compound	space group	system	theory	remark	result
transition state for the gas-phase ligand-exchange reaction ReF₆ + Al(CH₃)₂Cl → ReClF₅ + Al(CH₃)₂F	-	doublet (S = 1/2) path, step 2 of 2	ωB97X-D3(BJ)	-	d(Re–F) for the bond broken by the reaction 2.64 Å; bond order (Mayer) of the Re–F bond broken on going from reactants to products 0.15; d(Al–Cl) for the bond broken by the reaction 2.54 Å; bond order (Mayer) of the Al–Cl bond broken on going from reactants to products 0.31; separation of the rhenium and chlorine atoms between which the reaction forms a bond 2.31 Å; Mayer bond order (MBO) of the Re–Cl bond created during the reaction 0.91
amorphous In-Ga-Zn oxide (In:Ga:Zn = 1:2:1)	-	O atom (bonded to 1 In, 1 Ga and 1 Zn at 1.84 to 2.14 Å), defect-free, quenched sample 7	r2SCAN	such values missed their lab check; a learned potential made the glass	¹⁷O quadrupole coupling constant (C_Q) 4.63 MHz; asymmetry parameter of the nuclear quadrupole interaction 0.48
rearranged form of amorphous Al2O3 with OH, then modified (added HF: 3.6 per nm²)	-	recoil ejection of AlF from the surface, kick along the outward normal to the group AlF as a whole with ligands that it shared with its neighbours, which has 5 Al-O and 1 F-Al bonds to the surface and whose Al lies 3.63 Å below the highest atom, 1.11 nm² cell at 0 K	r2SCAN molecular dynamics	not checked against measurements; a learned potential made the glass	outward E_kin of AlF(OH) after escape (estimate for 24.94 eV recoil) 1.22 eV
interstitial H in amorphous InGaZnO4 of low density (4.75 g/cm³)	-	168-atom sample no. 1	r2SCAN + transition-state theory	a learned potential made the glass; not checked against measurements	H/D diffusivity ratio, DH/DD, at 100 °C 1.9; H/D diffusivity ratio, DH/DD, at 200 °C 1.9; H/D diffusivity ratio, DH/DD, at 300 °C 1.8; H/D diffusivity ratio, DH/DD, at 400 °C 1.7
bare W(110)	-	N atom (bonded to H and 2 C, and to W of the surface) of intact adsorbed HNMe2, coverage 0.88 per nm²	PBEsol ΔSCF on r2SCAN+rVV10 geometries	its lab check passed, but had no case like this	N 1s core-level binding energy (CLBE, Fermi-level reference, aligned to one measured peak) 400.16 eV
glassy Y₂O₃	-	reaction Y-O + H2 → Y-H + H-O of one molecule with one Y-O bond, at one 2.28 Å bond picked for a low product, with the attacked Y bonded to 6 O, and the leaving O to 4 Y at angles of 89°, 100° and 134° to the bond, at the transition state	r2SCAN+rVV10	a learned potential made the glass; other bonds change too; the attacked bond doesn't fully break	imaginary normal-mode frequency with the remainder of the glass matrix immobilized 611 cm⁻¹; Y–O distance (attacked atom to leaving atom) 2.39 Å; Y(attacked)–H(attacking, from the molecule) distance 2.32 Å; H(attacking)–H(transferred) distance 0.95 Å; r(leaving O···transferred H) 1.33 Å
Co(0001) (clean surface)	-	surface Co atom (bonded to H and 9 Co; level with the adsorbate-free surface's top heavy atom; one of 4 alike) beside reacted H2Se (split into Se (on Co) and 2 × H (on Co)), surface concentration Γ = 1.19 nm⁻²	PBEsol ΔSCF on r2SCAN+rVV10 geometries	its lab check passed, but had no case like this; other products may be lower; about the mean of a spin-split line	ΔBE(Co 2p3/2) vs. the substrate peak -0.15 eV
Os	No. 194	C diffusing interstitially, slowest diffusion direction, parallel to the (001) plane	r2SCAN + harmonic transition-state theory	this method missed its lab check on diffusivities	common logarithm of the diffusion constant in m² s⁻¹ at 100 °C -28.4; common logarithm of the diffusion constant in m² s⁻¹ at 400 °C -18.4; common logarithm of the diffusion constant in m² s⁻¹ at 800 °C -13.8; effective activation energy of diffusivity, −kB d(ln D)/d(1/T), at 400 °C 1.65 eV; log₁₀[D₀/(m² s⁻¹)] at 400 °C -6.1
GaN (wurtzite), Zn content 16.7% and Zr content 16.7% of cation sites	-	+2% biaxially strained (0001) film, disorder represented by a single Ga₃₂Zn₈Zr₈N₄₈ SQS, concerted polarization flip through the flat-layered hexagonal structure	r2SCAN+rVV10	not checked against measurements	activation barrier for ferroelectric switching 278.5 meV per formula unit; E_reversed − E_initial (dopants fixed in place) -3.3 meV per formula unit; c-axis spontaneous polarization, half the polarization change on switching 111.6 μC cm⁻²
gas-phase ion-pair formation e⁻ + AsMe2(NiPr2) → AsMe(NiPr2)⁺ + CH3⁻ + e⁻	-	-	B2GP-PLYP-D3(BJ)//ωB97X-D3(BJ)	not checked against measurements	0 K thermochemical limit for the reaction 8.56 eV
gaseous SiMe	-	name: methylsilicon	G0W0@ωB97X-D3(BJ)//ωB97X-D3(BJ)	not checked against measurements	electron binding energy of occupied level 7, numbered downward from the highest with degenerate levels taken together 15.4 eV; electron binding energy of occupied level 8, numbered downward from the highest with degenerate levels taken together 22.7 eV
SiO₂ on pseudomorphic Si₀.₅Ge₀.₅(001) with the in-plane lattice constant of Si	-	Si dangling bond (backed by two Si and one Ge, a centre of the Pb family) near the interface, 0.9 Å into the Si0.5Ge0.5 from interface 1, total charge 0, reaction: Si-H + H′2 → Si-H′ + HH′	r2SCAN+rVV10	one path at one site in one model; the same calculation in HSE06 missed its lab check	activation energy of the forward reaction 2.47 eV
hydroxylated wurtzite ZnO(10-10), with 3.0 terminal OH, 3.0 bridging OH and 3.0 H2O per nm²	-	reaction O-H* + MoO2Cl2 → O-MoO2Cl* + HCl (first ligand exchange), simulation box cross-sectional area: 1.34 nm2	transition-state theory on r2SCAN+rVV10	this method missed its lab check on barriers; other bonds change too; the products lie above the transition state	log10 of the rate constant (s⁻¹) for reaction from the adsorbed state at 100 °C 7.1; log10 of the rate constant (s⁻¹) for reaction from the adsorbed state at 200 °C 8.4; log10 of the rate constant (s⁻¹) for reaction from the adsorbed state at 300 °C 9.3; log10 of the rate constant (s⁻¹) for reaction from the adsorbed state at 400 °C 9.9
amorphous multicomponent oxide with In, Ga and Zn cations in a mole ratio of 10:1:1	-	O atom (bonded to 2 In and 1 Zn; 3.30 Å from the defect) at an O vacancy holding one H (charge -1; as H on metal; the missing O was bonded to 3 In and 1 Zn; nearest metals In at 2.1 Å, In at 2.1 Å, Zn at 2.2 Å, In at 2.6 Å and Zn at 3.7 Å)	r2SCAN	not checked against measurements; a learned potential made the glass; it may ionize in a larger cell; metals trap two of the electrons, and in HSE06 such forms are almost never as stable as charge +1; without the cell's charged background, about 0.2 eV higher per unit of positive charge; with the core hole its sign may differ	O 1s binding energy shift in the initial-state approximation, relative to the O mean in the pristine film -0.72 eV; initial-state O 1s core-level binding energy shift relative to the same atom in the defect-free structure -0.23 eV
wurtzite GaN	P63mc	Cd on Ga's site next to interstitial Be, charge +1, C1 but nearly Cs symmetry	RPBE at r2SCAN's lattice	-	defect bond length d_Be-N (shortest) 1.614 Å
gaseous NiCl2(tmeda)	-	name: dichloro(tetramethylethylenediamine)nickel	ωB97X-D3(BJ)	-	Ni–Cl distance (center to ligand) 2.214 Å; Ni–N distance (center to ligand) 2.088 Å; chlorine–nickel–chlorine angle 141 deg; Cl–Ni–N interatomic angle 104 deg; nitrogen–nickel–nitrogen angle 88 deg